Compound, Space group, System, Method, Remark, Relative energy ΔE with respect to the most favorable terrace site [eV]
molybdenum, "Im-3m, #229", "C adatom on the (110) surface, C adsorbed at the step of unreconstructed vicinal (5 4 -1), binding to 1 Mo at the edge, 1 on the terrace and 2 at the foot of the step, 11.5 Å wide terraces, one C every 8.1 Å along the [1-11] step direction", RPBE on rescaled PBEsol geometries, not checked against measurements, 0.14
elemental ruthenium, "P63/mmc, #194", "O adatom on the (0001) surface, unreconstructed vicinal (01-19) surface, alternating A and B steps, mean terrace width 10.5 Å, one O per 8.1 Å of step, O in an hcp site at the close-packed A step (square microfacet), bound to 2 step-edge and 1 terrace Ru atoms", r²SCAN+rVV10 on rescaled PBEsol geometries, not checked against measurements, -0.04
Pt, Fm-3m, "adsorbed atomic H on the (111) surface, unreconstructed, with the A step (close-packed, with a square microfacet), on the vicinal (557) surface with terraces 13.6 Å wide, one H per 8.3 Å of step, with H in the terrace's middle, in an hcp hollow, bonded to 3 Pt of the terrace", RPBE on rescaled PBEsol geometries, "not checked against measurements; a single point with large forces left, so relaxing it would change the energy", 0.09
copper, "Fm-3m, #225", "Cl adatom on the (100) surface, Cl adsorbed at the step and coordinated to 2 Cu in the edge row and 2 Cu in the terrace, on unreconstructed stepped (9 -1 1) with 11.4 Å terraces and steps parallel to [011], one Cl every 7.6 Å along the step", GGA-PBEsol, not checked against measurements, -0.05
nickel, "Fm-3m, #225", "S adatom on the (111) surface, surface: vicinal (332) (unreconstructed), step: B (close-packed, triangular microfacet), terrace width: 11.3 Å, coverage: 1 S/7.3 Å of step, site: mid-terrace hcp hollow, coordination: 3 Ni_terrace", RPBE on rescaled PBEsol geometries, not checked against measurements, 0.06